{"formula": "Mn2Fe2Co", "sg": "R3m", "case": "(11-20) surface, 7.3 Å film", "xc": "DFT-PBEsol", "remark": "doubtful", "specific surface energy [J/m²]": 3.15}
{"formula": "α-PbO2-type O2Sn", "sg": "No. 60", "case": "substitutional B on the Sn site, 1 in 8", "xc": "r²SCAN+D3(BJ)", "total spin moment ms of the cell [μB]": 1, "largest local magnetic moment (spin contribution) [μB]": 0.555}